{"formula": "MnVP₂", "sg": "#164", "xc": "PET-OMat-S (machine-learned potential)", "incompressibility [GPa]": 146}
{"formula": "Cu₆GaPb", "sg": "#25", "xc": "PET-OMAD-S (machine-learned potential)", "enthalpy of formation [eV/atom]": 0.06}
{"formula": "CoSb₂S₄", "case": "free-standing 2D crystal", "xc": "DFT (PBE)", "remark": "doubtful", "spin polarization near EF [%]": 82.09}
{"formula": "TiMoRu₃Co₃", "sg": "#115", "xc": "DFT (PBE)", "remark": "doubtful: it includes the strain energy of another functional's geometry", "enthalpy of formation [eV/atom]": -0.09}
{"formula": "Pd₂RuNiGe₂", "sg": "#187", "xc": "DFT (PBEsol)", "density of electronic states g(E) within roughly 0.2 eV on either side of the Fermi level [states/eV per atom]": 0.557}
{"formula": "WMoSe₂Te₂", "sg": "#156", "case": "(0001) in-plane biaxial strain of +1.5%", "xc": "PBE+D3(BJ)", "volume [A^3/atom]": 22.4}
{"formula": "TiAlB₄", "sg": "#47", "xc": "PET-OMat-S (machine-learned potential)", "remark": "without LO-TO splitting", "highest Γ-point phonon frequency [cm⁻¹]": 941}
{"formula": "Ge₂SbBiTe₅", "sg": "#156", "xc": "rSCAN", "hole effective mass (harmonic mean over directions) [m₀]": 0.054}
{"formula": "Ba₂ZrTiO₆", "sg": "#123", "xc": "DFT (r2SCAN)", "lattice constant a [angstrom]": 4.120, "lattice parameter c [angstrom]": 8.170, "crystallographic density Dx [g/cm³]": 6.103, "avg. NN distance rNN [angstrom]": 2.182, "shortest center-to-vertex distance in the Zr coordination polyhedron [angstrom]": 2.060, "maximum first-shell bond length around zirconium [angstrom]": 2.140}
{"formula": "HfNb₂TiC₄", "sg": "#12", "xc": "DFT (PBEsol)", "volume [A^3/atom]": 11.1}
{"formula": "Fe2Ni", "sg": "Fd-3m", "xc": "DFT (PBE)", "remark": "doubtful", "spin polarization near EF [%]": -26.66, "total energy with respect to the I4/mmm structure [meV per atom]": 198.8}
{"formula": "AuCuSn₂", "sg": "#164", "case": "(0001) in-plane biaxial strain of +2%", "xc": "DFT (PBEsol)", "strain perpendicular to the (0001) plane [%]": -1.202}
{"formula": "Li₃SbS₄ (lithium thioantimonate)", "sg": "#215", "xc": "GW (G₀W₀@PBE)", "theoretical direct band gap [eV]": 4.940}
{"formula": "MnFePdNi₅", "sg": "#123", "case": "(001) in-plane biaxial strain of -2.25%", "xc": "PET-OMat-S (machine-learned potential)", "energy relative to the unstrained structure [meV per atom]": 7.917, "average in-plane stress (tensile positive) [GPa]": -5.121}
{"formula": "HfZr2TiN4", "sg": "Pmm2", "case": "-2% biaxial strain in the (001) plane", "xc": "DFT (PBEsol)", "volume [A^3/atom]": 10.8}
{"formula": "ZrSe₂ (zirconium diselenide)", "case": "free-standing 2D crystal, +3% in-plane uniaxial strain perpendicular to the shortest lattice vector", "xc": "GFN1-xTB (tight binding)", "energy relative to the unstrained structure [meV per atom]": 5.262, "2D uniaxial stress σ (positive in tension) [N/m]": 1.278}